DFT results

Calculations on the dissociation of adsorbed ZrCl into adsorbed Zr and Cl on the Al-terminated (110) surface of D0₂₃-type ZrAl3 with rev-vdW-DF2 (remark: this method missed its lab check) yield an activation barrier from the adsorbed reactant of 1.24 eV.
With RPBE//rev-vdW-DF2, we obtain for the bond-breaking step that turns adsorbed CH2C(O)CHCC into adsorbed CHC(O)CHCC plus hydrogen adatom on Al/Ru-terminated RuAl(110) an activation barrier from the adsorbed reactant of 0.85 eV.
With r²SCAN+rVV10//rev-vdW-DF2, we obtain for the reaction Ti(CH3NCH2)(N(CH3)2)2(Cp)* → Ti(N(CH3)2)2(Cp)* + CH3NCH2* on Si/Ti-terminated C54-TiSi2(131) (axes a < b < c) (remark: the same calculation in rev-vdW-DF2 missed its lab check; a bond is so stretched that an adsorbate may be little more than its pieces; the barrier may be too low, as DFT didn't follow the whole path; an earlier saddle may be higher) an activation barrier from the adsorbed reactant of 0.36 eV.
Calculations on the reaction MoO2I2* → MoO2I* + I* on Mo(321) precovered with 10.8 O per nm² (1.11 nm² cell) with optB88-vdW//rev-vdW-DF2 (remark: the same calculation in rev-vdW-DF2 missed its lab check on clean surfaces' barriers; the layer rearranges into a higher form than its reference, and a lower one may exist; it may split as it lands) yield an activation barrier from the adsorbed reactant of 0.38 eV.
Calculations on cleavage of chlorine from surface-bound AlCl2, with AlCl and Cl both staying adsorbed, on NiAl(100) terminated by aluminum with rev-vdW-DF2 (remark: this method missed its lab check) yield an activation barrier from the adsorbed reactant of 0.14 eV.
Calculations on CH3(ads) → CH2(ads) + H(ads) on Al/Cu-terminated η2-CuAl(001) in the b < c < a axis setting with r²SCAN+rVV10//rev-vdW-DF2 (remark: the same calculation in rev-vdW-DF2 missed its lab check) yield an activation barrier from the adsorbed reactant of 1.89 eV.
Calculations on the reaction N2H4* → 2 NH2* on Rh(211) precovered with 1.7 (MeCp) per nm² (in-plane cell area 1.78 nm²) with RPBE//rev-vdW-DF2 (remark: the layer has a lower arrangement that the search missed) yield an activation barrier from the adsorbed reactant of 0.59 eV and a reverse activation barrier from the separately adsorbed products of 2.82 eV.
With rev-vdW-DF2, we obtain for the reaction SiH3Cl* → SiH3* + Cl* on Si-terminated NiSi2(111) precovered with 9.5 Cl per nm² (1.15 nm² cell) (remark: this method missed its lab check on clean surfaces' barriers; the surface itself rearranges; the layer rearranges into a higher form than its reference, and a lower one may exist) an activation barrier from the adsorbed reactant of 2.96 eV, a reverse activation barrier from the separately adsorbed products of 1.77 eV and an energy of the transition state relative to the gas-phase reactant of 2.71 eV.